Computed values

SnTiBa2O6 (P4/mmm) (at 2.5 GPa) was studied in DFT-PBEsol, where its change in volume equals -1.459 %. InGaAlP3 (P3m1) (P3m1 order with 0% unlike pairs) was studied in SCAN (remark: doubtful: it includes the strain energy of another functional's geometry), where its energy relative to the P3m1 order with 33% unlike pairs equals -0.763 meV/atom. Within rev-vdW-DF2, Pd3AlPb2Br2 (Imm2) (at 4.5 GPa) is found to have a volume of 21.7 Å³/atom. Al3N2P (P3m1) was studied in DFT-PBEsol, where its resistivity times mean free path, ρλ (in the basal plane) equals 27.36 10⁻¹⁶ Ω m², its Poisson's ratio (Hill average) equals 0.297, its Vickers hardness (empirical estimate) equals 9.284 GPa, its longitudinal speed of sound in a polycrystal equals 8.509 km/s, its transverse speed of sound in a polycrystal equals 4.574 km/s and its elastic Debye temperature equals 643.7 K. As measured, unstrained HfN (Fm-3m) has a band gap of 0 eV (a metal, no gap). Within DFT-PBEsol, rock-salt HfN (Fm-3m) (+1.2% biaxial strain in the (001) plane) is found to have a computed band gap of 0.00 eV. Within DFT (LDA), SnPI (Cm) is found to have a mean electron mass of 0.24 m_e. Within SCAN, V5MoN6 (P-6m2) (on the lattice of Nb5MoN6) is found to have a density of states within about 0.4 eV of the Fermi level of 0.306 states/eV per atom. Within rigid-ion Morse (force field), rutile germanium dioxide is found to have an energy relative to the P3221 structure of -32.71 meV/atom.